DFT results

| Compound | Symmetry | Functional | net magnetization [μ_B/atom] |
|---|---|---|---|
| AlHfSc | P6₃/mmc, no. 194 | r2SCAN | 0.45 |
| Au₃HfSc₂ | P2₁/m, no. 11 | r2SCAN | 0.00 |